Computed values

Q: What does PET-MAD-S 1.6 (machine-learned potential) give for a neutral N interstitial in ScN [Fm-3m] (32-atom cell, N-rich)?
A: The formation energy is 4.0 eV.

Task: estimate the PET-MAD-S 1.6 (machine-learned potential) result for a neutral In_Ca center (12-fold site) in CaIn [I4/mmm] (supercell size: 32 atoms, chemical potential limit: In-rich).
Answer: formation energy 0.0 eV

Q: What does PBE give for a neutral Mg_Zn center (site 4 of 4) in Mg₃Zn₄O₇ [R3m] (42-site supercell, all Δμ = 0 relative to the elemental phases)?
A: The formation energy is -2.4 eV.

Q: What does PBE give for a neutral Va_Al center in Nb₆AlIn [Pm-3] (32-site supercell, all Δμ = 0 relative to the elemental phases) (remark: doubtful: it includes the strain energy of another functional's geometry)?
A: The formation energy is 4.0 eV.